According to r²SCAN, an ordered alloy with C substituting for 1 of 16 Ge atoms in Ge in Fd3̄m, cubic (neutral Ge₁₅C supercell, space group F4̄3m, uniaxial tension along [111], all other stress components relaxed) has a Ge-C bond length (most elongated bond of this type) under a tensile strain of 0% of 2.169 angstrom, a Ge-C bond length (most elongated bond of this type) under a tensile strain of 1% of 2.189 angstrom, a Ge-C bond length (most elongated bond of this type) under a tensile strain of 2.5% of 2.220 angstrom, a Ge-C bond length (most elongated bond of this type) under a tensile strain of 5% of 2.280 angstrom, a Ge-C bond length (most elongated bond of this type) under a tensile strain of 7.5% of 2.384 angstrom and a Ge-C bond length (most elongated bond of this type) under a tensile strain of 10% of 2.620 angstrom.